Within r2SCAN-D4//PBE0-D3(BJ), the gas-phase reaction InEt2(hmds) + NH3 → InEt(NH2)(hmds) + C2H6 (hmds: bis(trimethylsilyl)amido) (remark: not checked against measurements; the barrier from the reactants' complex may be much higher) is found to have a single-step enthalpy of the transition state relative to separated reactants at 298 K of 66.6 kJ mol⁻¹.
Within ωB97M(2)//PBE0-D3(BJ), the gas-phase reaction In(NEtMe)3 + NH3 → In(NH2)(NEtMe)2 + HNEtMe (remark: not checked against measurements; the saddle lies below the separated products; the reactants first form a complex; the barrier from the reactants' complex may be much higher) is found to have a single-step enthalpy of the transition state relative to separated reactants at 298 K of -28.8 kJ mol⁻¹.